Calculated properties

Calculations on monoclinic BiLaNa2Se4 in P2/m, no. 10 with HSE06 yield a theoretical minimum direct energy gap of 2.484 eV.